DFT-r2SCAN gives an O vacancy with 2 N in place of 2 O beside it near the interface of monoclinic HfO2(001) on amorphous SiO2 (m-HfO2 side of interface 1, defect-interface separation 0.2 Å) (remark: one site in one model; involves a charge at which two N have bonded as N2 or its anion; the defect moves or rebonds away from this site; includes a wider rearrangement of the stack; the same calculation in HSE06 missed its lab check) a Fermi level above the monoclinic HfO2 VBM at which charge states +2 and 0 have equal formation energy of 1.85 eV.